Simulation summary

PBEsol ΔSCF on r2SCAN+rVV10 geometries run on hydroxylated monoclinic HfO2(-111), with 2.3 terminal OH and 2.3 bridging OH per nm², N atom (in C9H17HfN2O3; bonded to 2 C and Hf, and to Hf of the surface; one of 2 alike) of the adsorbed product of the step O-Hf(C5H5)(NMe2)2* + O3 → O-Hf(NMe2)2(C5H5O3)* (earlier: HfCp(NMe2)3 binds at O-H and loses NMe2 as HNMe2), coverage 0.76 per nm² (remark: not checked against measurements; the product may have lower forms) finished: nitrogen 1s core-electron binding-energy shift relative to N bonded to 2 C and Hf in gaseous HfCp(NMe2)3, averaged over 3 such atoms = 0.11 eV
r2SCAN ΔSCF on HSE06 geometries run on pseudomorphic Al0.25Ga0.75N/GaN(0001), N atom (bonded to 3 Ga at 1.87 to 1.98 Å and 1 Al at 1.94 Å; 3.3 Å from the defect's centre; 4.2 Å into the Al0.25Ga0.75N from the interface at the N face (000-1) of GaN) at an N vacancy (charge +3; 4.1 Å into the Al0.25Ga0.75N from the interface at the N face (000-1) of GaN) in a stack (remark: atoms' shifts narrowly missed their lab check; one small model of the interface; the alloy is an ordered stand-in) finished: ΔEB(N 1s) relative to the same atom in the defect-free system = 1.29 eV
HSE06 ΔSCF on r2SCAN+rVV10 geometries run on (101) face of alpha-cristobalite SiO2 carrying 4.9 hydroxyls per square nanometre as single silanols, N atom (in C12H33N4Ti; bonded to 2 C and Ti; N-C 1.45 to 1.46 Å, N-Ti 1.90 Å; one of 2 alike) of reacted Ti(NEtMe)4 (turned into C12H33N4Ti (with H from the slab, on O)), adsorbed at a surface density of 0.61 × 10¹⁴ per cm² (remark: not checked against measurements; other products may be lower) finished: core-level N 1s binding-energy shift (relative to N bonded to 2 C and Ti in gaseous Ti(NEtMe)4) = 0.30 eV
r2SCAN ΔSCF run on AlN, H_{i}-Zr_{Al} pair, charge 0, atom: N with 3 Al at 1.86 to 1.91 Å and 1 Zr at 2.05 Å, 2.1 Å from the defect (remark: such values missed their lab check) finished: binding-energy shift of the N 1s photoemission peak from its position in the defect-free material = -0.25 eV, initial-state component of the nitrogen 1s XPS chemical shift, referenced to the defect-free host = -0.02 eV, final-state contribution to the N 1s core-level shift relative to the perfect crystal = -0.23 eV